Computed values

| formula | case | method | remark | result |
|---|---|---|---|---|
| otherwise bare Ge(001)-2×1 surface with a full top layer of Bi atoms | reaction 2 Bi (top layer) → Bi2(g) + a dimer vacancy (desorption of a group V dimer) at the two atoms of one dimer (bare Bi and bare Bi), periodic surface cell, 2.56 nm² | r2SCAN+rVV10 | not checked against measurements; for the first to leave a perfect terrace | reaction energy (to the separated products) 4.36 eV |
| reaction Ru(CH2CHCHCH2)(PhEt)* → Ru(CH2CHCCH2)(PhEt)* + H* on Ru(10-15) | PhEt: ethylbenzene | optB88-vdW//rev-vdW-DF2 | this method puts whole depositions too far uphill | reaction energy (each species adsorbed separately) -1.26 eV |
| dissociation of adsorbed CH3N(CH3)CH2CH into adsorbed N(CH3)2 and CH2CH on the Si-terminated CoSi2(111) surface | - | rev-vdW-DF2 | not checked against measurements | reaction energy (each species adsorbed separately) 0.10 eV |
| dissociation of adsorbed SiH2CH3 into adsorbed CH3 and SiH2 on the Si-terminated Mo5Si3(110) surface | - | rev-vdW-DF2 | not checked against measurements | reaction energy (each species adsorbed separately) 0.48 eV |